Relaxed structures from a DFT study of an ordered monolayer of the amine C6H7N (R-NH2 → RNH2*, R = phenyl) on bare MgO(100)

They can include metastable forms, forms that only their symmetry keeps from distorting, and reference structures, such as a clean host or a free molecule. Many lattices were held, and may come from another functional. Learned potentials proposed many of the starting structures, and made any amorphous part.

A slab (12 C, 14 H, 15 Mg, 2 N and 15 O atoms), relaxed in rev-vdW-DF2 with the first 10 atoms held:
58
Lattice="-5.9328 2.9664 0 -2.9664 -5.9328 0 0 0 30" pbc="T T F"
O -4.468 -4.457 1
Mg -5.951 -2.973 1.04
Mg -2.985 -2.973 1.04
O -7.435 -1.491 1
O -4.468 -1.491 1
O -1.502 -1.491 1
Mg -5.951 -0.007 1.04
Mg -2.985 -0.007 1.04
Mg -0.018 -0.007 1.04
O -4.468 1.476 1
Mg -4.458 -4.448 3.144
O -5.953 -2.974 3.142
Mg -7.441 -1.477 3.148
Mg -4.462 -1.495 3.147
Mg -1.507 -1.499 3.147
O -5.949 -0.01 3.149
O -2.985 -0.003 3.141
O -0.016 -0.006 3.138
Mg -4.473 1.471 3.135
O -2.988 -2.972 3.155
Mg -5.966 -2.983 5.213
Mg -2.97 0 5.222
Mg -0.015 -0.004 5.218
O -4.477 -4.459 5.298
O -7.432 -1.505 5.291
O -4.468 -1.485 5.294
O -1.491 -1.474 5.266
Mg -5.966 -0.001 5.269
O -4.469 1.469 5.295
Mg -2.992 -2.957 5.374
H -4.83 -1.127 7.1
H -1.891 -3.664 7.434
H -0.991 -1.168 7.546
H -5.727 -3.367 7.604
N -2.727 -3.14 7.744
N -5.413 -0.702 7.85
H -3.426 -3.817 8.064
H -5.032 0.178 8.198
C -5.986 -2.958 8.586
C -1.418 -1.237 8.55
C -2.39 -2.223 8.785
C -5.83 -1.583 8.853
H -3.164 -5.609 9.405
H -3.474 1.024 9.375
C -6.384 -3.838 9.591
C -0.997 -0.4 9.584
C -2.982 -2.305 10.052
C -6.12 -1.12 10.149
H -3.739 -3.068 10.251
H -6 -0.057 10.378
C -6.658 -3.373 10.879
C -1.573 -0.499 10.854
C -6.53 -2.007 11.144
C -2.582 -1.44 11.073
H -1.245 0.163 11.659
H -4.002 1.864 11.661
H -6.744 -1.619 12.144
H -3.055 -1.522 12.055

A slab (12 C, 14 H, 15 Mg, 2 N and 15 O atoms), relaxed in rev-vdW-DF2 with the first 10 atoms held:
58
Lattice="-8.8991 5.9328 0 -2.9664 -2.9664 0 0 0 30" pbc="T T F"
O -4.468 -1.491 1
O -1.502 -1.491 1
Mg -5.951 -0.007 1.04
Mg -2.985 -0.007 1.04
Mg -0.018 -0.007 1.04
O -7.435 1.476 1
O -4.468 1.476 1
Mg -8.917 2.96 1.04
Mg -5.951 2.96 1.04
O -7.435 4.442 1
O -5.954 -0.002 3.137
O -0.017 -0.009 3.143
Mg -7.437 1.483 3.135
Mg -4.455 1.466 3.139
O -5.952 2.963 3.137
Mg -7.437 4.445 3.145
Mg -4.472 -1.491 3.154
Mg -1.507 -1.484 3.151
O -2.986 -0.01 3.15
O -8.916 2.958 3.156
Mg -5.945 -0.006 5.22
Mg -0.028 0.002 5.21
Mg -5.935 2.955 5.196
O -4.477 -1.491 5.29
O -1.498 -1.493 5.29
O -7.42 1.468 5.303
O -4.479 1.495 5.27
Mg -8.945 2.961 5.311
O -7.427 4.443 5.299
Mg -3.006 -0.014 5.354
H -7.798 3.859 7.262
H -7.737 2.174 7.409
H -2.258 0.95 7.548
N -8.271 3.021 7.636
N -2.782 0.07 7.656
H -2.112 -0.683 7.839
H -4.604 1.984 7.874
C -3.79 0.146 8.649
C -4.695 1.217 8.65
C -8.777 3.103 8.937
H -9.05 5.243 8.886
H -8.55 0.996 9.318
C -9.184 4.331 9.477
C -3.908 -0.846 9.633
C -5.671 1.3 9.641
H -6.368 2.138 9.649
H -3.184 -1.664 9.655
C -8.885 1.949 9.73
C -4.897 -0.759 10.614
C -5.782 0.319 10.628
C -9.673 4.4 10.781
C -9.368 2.024 11.033
H -1.068 -0.565 11.192
H -4.978 -1.539 11.375
H -6.564 0.387 11.387
C -9.767 3.251 11.57
H -6.484 4.076 11.627
H -10.152 3.31 12.59

A slab (12 C, 14 H, 15 Mg, 2 N and 15 O atoms), relaxed in rev-vdW-DF2 with the first 10 atoms held:
58
Lattice="-5.9328 2.9664 0 -2.9664 -5.9328 0 0 0 30" pbc="T T F"
O -4.468 -4.457 1
Mg -5.951 -2.973 1.04
Mg -2.985 -2.973 1.04
O -7.435 -1.491 1
O -4.468 -1.491 1
O -1.502 -1.491 1
Mg -5.951 -0.007 1.04
Mg -2.985 -0.007 1.04
Mg -0.018 -0.007 1.04
O -4.468 1.476 1
Mg -4.457 -4.451 3.145
O -5.952 -2.974 3.139
Mg -4.462 -1.496 3.147
O -5.946 -0.009 3.147
O -2.988 -0.006 3.143
O -0.016 -0.007 3.137
Mg -4.471 1.474 3.131
O -2.989 -2.971 3.158
Mg -7.44 -1.475 3.151
Mg -1.508 -1.499 3.15
Mg -5.954 -2.987 5.206
Mg -2.983 -0.001 5.225
Mg -0.012 -0.001 5.216
O -4.477 -4.466 5.29
O -7.425 -1.502 5.288
O -4.48 -1.485 5.313
O -1.489 -1.476 5.269
Mg -5.955 0.006 5.256
O -4.465 1.478 5.288
Mg -2.998 -2.968 5.385
H -5.056 -1.321 7.248
H -1.671 -3.22 7.433
H -1.733 -0.57 7.374
H -6.904 -3.052 7.618
N -2.64 -3.022 7.731
N -5.498 -0.779 8.012
H -2.987 -3.897 8.133
C -2.133 -0.721 8.382
H -4.803 -0.144 8.408
C -6.915 -2.673 8.646
C -2.624 -1.993 8.717
H -4.78 -4.626 9.03
C -6.188 -1.517 8.989
C -2.148 0.308 9.321
H -5.333 1.749 9.292
C -7.702 -3.322 9.596
C -3.093 -2.218 10.016
H -3.455 -3.211 10.296
C -6.257 -1.058 10.315
H -5.703 -0.159 10.598
C -2.613 0.082 10.619
C -7.761 -2.863 10.914
C -3.074 -1.19 10.961
C -7.022 -1.731 11.265
H -2.624 0.895 11.349
H -5.422 2.559 11.648
H -3.441 -1.388 11.971
H -7.059 -1.348 12.288

A slab (12 C, 14 H, 18 Mg, 2 N and 18 O atoms), relaxed in rev-vdW-DF2 with the first 12 atoms held:
64
Lattice="5.9328 0 0 0 8.8991 0 0 0 30" pbc="T T F"
O 1.464 1.476 1
O 4.431 1.476 1
Mg 2.948 2.96 1.04
Mg 5.915 2.96 1.04
O 1.464 4.442 1
O 4.431 4.442 1
Mg 2.948 5.926 1.04
Mg 5.915 5.926 1.04
O 1.464 7.408 1
O 4.431 7.408 1
Mg 2.948 8.892 1.04
Mg 5.915 8.892 1.04
O 2.947 2.955 3.134
Mg 1.457 4.441 3.135
Mg 4.44 4.439 3.137
O 2.946 5.927 3.134
O 5.916 5.931 3.137
Mg 1.472 7.413 3.147
Mg 4.423 7.414 3.149
O 5.911 8.891 3.149
Mg 1.463 1.473 3.154
Mg 4.431 1.473 3.155
O 5.915 2.955 3.15
O 2.948 8.893 3.162
Mg 2.938 2.963 5.191
O 4.424 4.447 5.243
Mg 2.953 5.913 5.215
Mg 5.912 5.919 5.232
Mg 5.922 8.886 5.225
O 1.456 1.483 5.293
O 4.425 1.479 5.329
Mg 5.929 2.99 5.322
O 1.477 4.451 5.281
O 1.457 7.391 5.302
O 4.44 7.396 5.308
Mg 2.932 8.898 5.368
H 4.796 2.124 7.192
H 2.91 3.735 7.535
H 3.143 7.581 7.575
N 5.437 2.745 7.718
N 3.127 8.595 7.718
H 4.083 0.002 7.916
H 0.27 2.231 8.159
H 0.702 7.558 8.161
C 3.552 4.208 8.282
C 4.862 3.746 8.511
C 2.218 0.101 8.719
H 2.013 5.606 8.822
C 0.964 8.375 8.841
C 3.033 5.268 9.025
H 3.518 1.641 9.507
C 5.607 4.351 9.537
C 2.544 1.151 9.592
H 0.683 3.988 9.742
C 0.075 8.787 9.837
H 5.05 8.274 9.939
C 3.784 5.872 10.037
C 5.073 5.396 10.292
C 1.644 1.56 10.576
H 3.36 6.691 10.623
C 0.404 0.93 10.708
H 5.679 5.845 11.083
H 1.924 2.375 11.248
H 5.632 1.248 11.479

A slab (12 C, 14 H, 18 Mg, 2 N and 18 O atoms), relaxed in rev-vdW-DF2 with the first 12 atoms held:
64
Lattice="-5.9328 5.9328 0 -2.9664 -5.9328 0 0 0 30" pbc="T T F"
Mg -2.985 -2.973 1.04
O -4.468 -1.491 1
O -1.502 -1.491 1
Mg -5.951 -0.007 1.04
Mg -2.985 -0.007 1.04
Mg -0.018 -0.007 1.04
O -7.435 1.476 1
O -4.468 1.476 1
O -1.502 1.476 1
Mg -5.951 2.96 1.04
Mg -2.985 2.96 1.04
O -4.468 4.442 1
O -2.984 -2.978 3.139
Mg -1.508 -1.489 3.144
O -0.015 -0.008 3.14
Mg -7.431 1.475 3.143
Mg -1.506 1.474 3.142
O -5.948 2.958 3.141
O -2.989 2.963 3.14
Mg -4.467 4.444 3.14
Mg -4.461 -1.484 3.152
O -5.953 -0.008 3.156
O -2.983 -0.004 3.154
Mg -4.464 1.469 3.151
Mg -2.978 -2.972 5.241
Mg -0.04 0 5.216
Mg -5.963 2.958 5.236
Mg -2.974 2.953 5.215
O -4.478 -1.509 5.277
O -1.488 -1.503 5.259
Mg -5.92 0.004 5.279
Mg -2.966 -0.019 5.338
O -7.438 1.469 5.3
O -4.468 1.5 5.295
O -1.489 1.487 5.287
O -4.484 4.441 5.322
H -7.152 -0.796 7.071
H -4.167 -0.218 7.597
N -3.167 0.007 7.604
N -6.531 -0.278 7.725
H -3.029 0.998 7.809
H -6.847 0.68 7.893
H -3.626 -2.581 8.086
H -3.939 3.048 8.067
C -2.391 -0.839 8.422
C -2.725 -2.192 8.573
C -6.375 -2.406 8.9
C -6.171 -1.014 8.862
H -0.999 0.721 8.949
C -1.253 -0.337 9.07
C -1.944 -3.014 9.387
H -2.231 -4.059 9.531
H -5.406 0.692 9.944
C -6.414 4.769 9.884
C -5.565 -0.391 9.966
H -3.182 1.706 10.037
C -3.007 2.785 10.011
C -6.756 3.425 10.051
H -5.542 5.176 10.402
H -6.159 2.785 10.704
C -5.361 -2.524 11.101
C -5.165 -1.141 11.071
H -4.688 -0.637 11.915
H -5.041 -3.11 11.964

A slab (12 C, 14 H, 18 Mg, 2 N and 18 O atoms), relaxed in rev-vdW-DF2 with the first 12 atoms held:
64
Lattice="2.9664 8.8991 0 -5.9328 0 0 0 0 30" pbc="T T F"
O -4.468 1.476 1
O -1.502 1.476 1
Mg -2.985 2.96 1.04
Mg -0.018 2.96 1.04
O -1.502 4.442 1
O 1.464 4.442 1
Mg -2.985 5.926 1.04
Mg -0.018 5.926 1.04
O -1.502 7.408 1
O 1.465 7.408 1
Mg -0.018 8.892 1.04
Mg 2.948 8.892 1.04
Mg -4.463 1.469 3.145
Mg -1.508 1.47 3.14
O -2.987 2.964 3.141
O -0.017 2.966 3.138
Mg -1.499 4.446 3.143
Mg 1.462 4.444 3.142
O -2.985 5.919 3.142
O 2.949 8.892 3.135
O -0.018 5.922 3.16
Mg -1.495 7.415 3.153
Mg 1.458 7.413 3.151
O -0.02 8.892 3.151
Mg -2.979 2.947 5.235
Mg -0.026 2.938 5.216
Mg -2.983 5.935 5.22
Mg 2.941 8.894 5.227
Mg -2.972 0.005 5.332
O -4.482 1.489 5.285
O -1.493 1.487 5.253
O -1.508 4.436 5.315
O 1.475 4.426 5.324
Mg -0.021 5.962 5.297
O -1.52 7.408 5.289
O 1.483 7.402 5.277
H 0.778 4.717 7.202
H -0.877 4.889 7.474
N -0.145 8.872 7.598
H -4.07 0.323 7.68
N 0.049 5.294 7.656
H -0.116 7.863 7.761
C -2.187 0.703 8.369
H -3.436 2.463 8.484
H 2.216 7.992 8.45
C -0.957 0.131 8.729
C -2.466 2.026 8.746
H -3.598 4.912 8.967
C 0.32 5.686 8.973
H -1.637 6.552 9.293
C -0.03 0.872 9.464
C -1.526 2.76 9.47
C 1.582 5.458 9.545
C -0.651 6.366 9.73
H -5.021 0.406 9.773
C -0.302 2.193 9.833
H -1.755 3.783 9.778
H 0.424 2.771 10.408
C 1.865 5.9 10.838
C -0.356 6.815 11.017
H -3.085 5.698 11.271
C 0.901 6.585 11.581
H -1.121 7.353 11.583
H 1.127 6.937 12.588

A slab (12 C, 14 H, 21 Mg, 2 N and 21 O atoms), relaxed in rev-vdW-DF2 with the first 14 atoms held:
70
Lattice="-8.8991 2.9664 0 -2.9664 -5.9328 0 0 0 30" pbc="T T F"
O -4.468 -4.457 1
Mg -8.917 -2.973 1.04
Mg -5.951 -2.973 1.04
Mg -2.985 -2.973 1.04
O -10.401 -1.491 1
O -7.435 -1.491 1
O -4.468 -1.491 1
O -1.502 -1.491 1
Mg -8.917 -0.007 1.04
Mg -5.951 -0.007 1.04
Mg -2.985 -0.007 1.04
Mg -0.018 -0.007 1.04
O -7.435 1.476 1
O -4.468 1.476 1
Mg -4.462 -4.462 3.143
O -8.916 -2.972 3.138
O -5.951 -2.972 3.136
O -2.983 -2.973 3.141
Mg -10.406 -1.495 3.146
Mg -7.427 -1.483 3.145
Mg -4.473 -1.486 3.146
Mg -1.496 -1.488 3.145
O -8.919 -0.009 3.144
O -2.988 -0.011 3.142
Mg -4.471 1.469 3.141
O -5.95 -0.006 3.157
O -0.018 -0.007 3.154
Mg -7.437 1.477 3.154
Mg -8.912 -2.977 5.208
Mg -5.947 -2.983 5.218
Mg -2.989 -2.974 5.229
Mg -8.914 -0.003 5.237
Mg -2.977 -0.006 5.229
O -7.419 -4.447 5.292
O -4.476 -4.449 5.261
O -10.381 -1.477 5.313
O -7.439 -1.505 5.29
O -4.462 -1.501 5.313
O -1.517 -1.502 5.293
Mg -5.965 0.009 5.331
Mg -0.041 -0.014 5.331
O -7.435 1.482 5.285
H -10.811 -2.215 7.405
H -5.289 -1.054 7.465
N -11.633 -2.791 7.623
N -5.655 -0.112 7.648
H -4.881 0.543 7.785
H -7.687 -1.792 7.922
H -8.398 2.213 7.957
H -2.775 -3.159 8.223
C -3.706 -5.104 8.396
C -3.636 -3.717 8.608
C -7.716 -0.962 8.634
C -6.681 -0.01 8.601
H -1.885 -0.965 8.755
C -1.831 0.115 8.918
C -4.636 -3.062 9.327
H -4.556 -1.987 9.505
C -8.769 -0.822 9.538
C -6.729 1.077 9.49
H -5.924 1.819 9.474
H -9.57 -1.568 9.552
C -2.822 0.778 9.642
C -5.721 -3.774 9.848
H -3.654 0.207 10.066
H -6.491 -3.257 10.424
C -8.818 0.265 10.418
C -7.791 1.211 10.388
H -9.65 0.372 11.117
H -7.815 2.066 11.068

A slab (12 C, 14 H, 21 Mg, 2 N and 21 O atoms), relaxed in rev-vdW-DF2 with the first 14 atoms held:
70
Lattice="-8.8991 2.9664 0 -2.9664 -5.9328 0 0 0 30" pbc="T T F"
O -4.468 -4.457 1
Mg -8.917 -2.973 1.04
Mg -5.951 -2.973 1.04
Mg -2.985 -2.973 1.04
O -10.401 -1.491 1
O -7.435 -1.491 1
O -4.468 -1.491 1
O -1.502 -1.491 1
Mg -8.917 -0.007 1.04
Mg -5.951 -0.007 1.04
Mg -2.985 -0.007 1.04
Mg -0.018 -0.007 1.04
O -7.435 1.476 1
O -4.468 1.476 1
Mg -4.473 -4.456 3.145
O -8.916 -2.975 3.141
O -2.988 -2.974 3.137
Mg -10.394 -1.489 3.144
Mg -4.473 -1.494 3.143
Mg -1.493 -1.491 3.142
O -5.948 -0.009 3.143
O -2.989 -0.006 3.139
O -0.016 -0.004 3.14
Mg -7.441 1.472 3.146
Mg -4.464 1.48 3.143
O -5.949 -2.973 3.16
Mg -7.437 -1.488 3.155
O -8.919 -0.008 3.152
Mg -8.918 -2.973 5.227
Mg -2.971 -2.977 5.199
Mg -5.956 -0.003 5.224
Mg -2.977 -0.008 5.229
Mg -0.02 -0.012 5.248
O -4.458 -4.461 5.295
Mg -5.98 -2.981 5.32
O -10.413 -1.501 5.3
O -7.435 -1.489 5.288
O -4.448 -1.482 5.317
O -1.514 -1.481 5.257
Mg -8.916 0.009 5.332
O -7.42 1.487 5.286
O -4.478 1.461 5.294
H -4.756 -2.287 7.284
N -5.503 -2.914 7.61
H -9.771 -0.821 7.644
N -9.057 -0.087 7.626
H -5.185 -3.883 7.699
H -8.141 -0.472 7.878
H -7.419 1.925 8.171
C -9.404 1.084 8.322
C -8.439 2.084 8.536
H -2.574 -2.441 8.613
C -6.284 -2.414 8.656
H -5.313 -0.485 8.671
H -7.472 -4.206 8.839
C -1.819 -1.663 8.764
C -6.101 -1.099 9.121
C -2.851 -5.636 9.197
C -7.304 -3.196 9.225
H -10.979 -1.916 9.386
C -2.156 -0.477 9.417
C -4.159 -5.421 9.642
H -3.177 -0.338 9.783
H -4.423 -4.505 10.177
C -6.893 -0.596 10.154
C -8.093 -2.682 10.253
H -6.732 0.424 10.509
H -8.883 -3.3 10.686
C -7.893 -1.382 10.729
H -8.517 -0.984 11.531

A slab (12 C, 14 H, 21 Mg, 2 N and 21 O atoms), relaxed in rev-vdW-DF2 with the first 14 atoms held:
70
Lattice="-8.8991 2.9664 0 -2.9664 -5.9328 0 0 0 30" pbc="T T F"
O -4.468 -4.457 1
Mg -8.917 -2.973 1.04
Mg -5.951 -2.973 1.04
Mg -2.985 -2.973 1.04
O -10.401 -1.491 1
O -7.435 -1.491 1
O -4.468 -1.491 1
O -1.502 -1.491 1
Mg -8.917 -0.007 1.04
Mg -5.951 -0.007 1.04
Mg -2.985 -0.007 1.04
Mg -0.018 -0.007 1.04
O -7.435 1.476 1
O -4.468 1.476 1
Mg -4.471 -4.454 3.148
O -8.915 -2.975 3.14
O -2.987 -2.975 3.139
Mg -10.396 -1.486 3.146
Mg -4.474 -1.496 3.142
Mg -1.493 -1.493 3.142
O -8.918 -0.008 3.15
O -5.949 -0.008 3.14
O -2.987 -0.005 3.138
O -0.017 -0.003 3.141
Mg -7.441 1.472 3.146
Mg -4.463 1.48 3.144
O -5.951 -2.975 3.159
Mg -7.436 -1.488 3.154
Mg -8.92 -2.969 5.216
Mg -2.981 -2.972 5.215
Mg -5.954 -0.01 5.224
Mg -2.977 -0.02 5.215
O -4.459 -4.465 5.303
Mg -5.955 -2.955 5.331
O -10.412 -1.496 5.301
O -7.439 -1.489 5.289
O -4.456 -1.485 5.297
O -1.513 -1.481 5.262
Mg -8.919 0.011 5.328
Mg -0.018 -0.009 5.25
O -7.418 1.489 5.28
O -4.48 1.453 5.308
H -6.682 -4.137 7.468
H -5.053 -3.759 7.619
N -6.005 -3.38 7.61
N -8.941 -0.027 7.635
H -9.654 -0.753 7.736
H -8.012 -0.416 7.818
H -7.219 1.924 8.109
H -4.605 -1.24 8.279
C -9.224 1.165 8.324
C -8.22 2.131 8.498
C -6.328 -2.487 8.644
H -2.407 -2.277 8.665
C -1.619 -1.527 8.793
C -5.495 -1.382 8.9
C -11.472 -2.599 9.146
H -8.161 -3.491 9.195
H -10.671 -1.871 9.305
C -7.505 -2.639 9.395
C -1.897 -0.32 9.433
C -3.86 -5.295 9.618
H -2.904 -0.133 9.813
C -5.826 -0.479 9.91
H -4.078 -4.36 10.141
H -5.166 0.37 10.112
C -7.832 -1.721 10.395
C -6.992 -0.638 10.664
H -8.749 -1.859 10.973
H -7.247 0.078 11.447

A slab (12 C, 14 H, 21 Mg, 2 N and 21 O atoms), relaxed in rev-vdW-DF2 with the first 14 atoms held:
70
Lattice="-8.8991 2.9664 0 -2.9664 -5.9328 0 0 0 30" pbc="T T F"
O -4.468 -4.457 1
Mg -8.917 -2.973 1.04
Mg -5.951 -2.973 1.04
Mg -2.985 -2.973 1.04
O -10.401 -1.491 1
O -7.435 -1.491 1
O -4.468 -1.491 1
O -1.502 -1.491 1
Mg -8.917 -0.007 1.04
Mg -5.951 -0.007 1.04
Mg -2.985 -0.007 1.04
Mg -0.018 -0.007 1.04
O -7.435 1.476 1
O -4.468 1.476 1
Mg -4.458 -4.463 3.147
O -5.953 -2.972 3.143
O -2.989 -2.971 3.14
Mg -7.442 -1.49 3.141
Mg -4.463 -1.489 3.135
Mg -1.493 -1.487 3.147
O -8.915 -0.012 3.141
O -5.947 -0.009 3.144
O -2.989 -0.001 3.143
Mg -4.468 1.477 3.139
O -8.912 -2.979 3.151
Mg -10.407 -1.495 3.153
O -0.018 -0.005 3.152
Mg -7.443 1.482 3.153
Mg -5.932 -2.964 5.219
Mg -2.977 -2.969 5.242
Mg -5.969 -0.018 5.227
Mg -2.968 -0.015 5.236
O -4.479 -4.438 5.292
Mg -8.941 -2.962 5.26
O -10.395 -1.479 5.282
O -7.433 -1.504 5.302
O -4.469 -1.48 5.295
O -1.514 -1.493 5.258
Mg -8.928 -0.003 5.251
O -7.421 1.455 5.276
O -4.452 1.471 5.326
Mg -0.028 -0.008 5.351
H -7.73 -3.963 7.09
H -5.055 -0.333 7.536
H -10.662 -3.256 7.626
N -11.658 -3.006 7.638
H -2.878 -5.006 7.949
N -8.295 -3.616 7.895
H -8.216 0.32 7.874
H -7.939 -2.752 8.304
C -0.603 -0.966 8.322
C -9.159 0.639 8.33
C -5.58 -0.041 8.453
C -5.705 1.317 8.801
C -1.789 -0.556 8.949
H -2.064 0.504 8.944
H -5.901 -2.085 9.03
H -9.693 -1.338 8.971
C -9.985 -0.285 8.963
C -6.046 -1.037 9.312
C -2.263 -2.845 9.598
C -2.603 -1.489 9.591
C -6.277 1.639 10.047
H -2.894 -3.57 10.119
H -3.51 -1.149 10.093
H -9.339 -3.243 10.34
C -6.634 -0.712 10.536
C -6.735 0.636 10.898
H -6.994 -1.495 11.207
H -7.183 0.911 11.855
